First-principles data

When diffusion of the Ge interstitial or interstitialcy along the Σ5 (310)[001] symmetric tilt grain boundary in diamond-cubic Si (q = 0) is calculated with r²SCAN (remark: not checked against measurements), the defect segregation energy E_seg, referenced to the same defect in bulk silicon (negative if bound) is -1.42 eV.